O vacancy with added 2 H near the interface of nitrided SiO2 on the polar faces of 4H-SiC, 0.9 Å into the amorphous SiO2 from interface 1, the Si face, (0001), of 4H-SiC against nitrided SiO2 by r2SCAN (remark: one site in one model; this method missed its lab check) -> Si-H bond length, charge state 0 1.461 Å, harmonic ν(Si-H) at charge state 0 2345 cm-1, anharmonic Si–H stretching frequency, charge state 0 2285 cm-1, Si-D stretch frequency in the harmonic approximation, charge state 0 1687 cm-1, Si-D stretch frequency including anharmonicity, defect charge 0 1656 cm-1
a Si dangling bond (backed by three N) with added H near the interface of SiO2 on Si3N4 (model 2), 2.3 Å into the amorphous Si3N4 from interface 1 by r2SCAN (remark: one site in one model; this method missed its lab check) -> Si-H bond length, charge state 0 1.461 Å, harmonic ν(Si-H) at charge state 0 2327 cm-1, anharmonic Si–H stretching frequency, charge state 0 2260 cm-1, Si-D stretch frequency in the harmonic approximation, charge state 0 1675 cm-1, Si-D stretch frequency including anharmonicity, defect charge 0 1639 cm-1